DFT results

Cl2 Cs1 I1 Li2 (P21/m, No. 11) was studied in r2SCAN, where its avg. NN distance at the Li site (7 neighbors) equals 2.815 Å.